{"compound": "Fddd Sc2S3(001) on Pm-3m BaSnO3(110)", "method": "r²SCAN+rVV10", "work of separation W_sep [J/m2]": 1.35, "shortest interfacial contact distance [angstrom]": 2.00, "dipole potential step across the interface [eV]": 0.733}
{"compound": "cubic cesium lead bromide (110)/ScAlN2(110) [wurtzite (10-10)] stack, fit 2", "method": "r²SCAN+rVV10", "work of separation W_sep [J/m2]": 0.969, "shortest interfacial contact distance [angstrom]": 2.39, "dipole potential step across the interface [eV]": 1.62}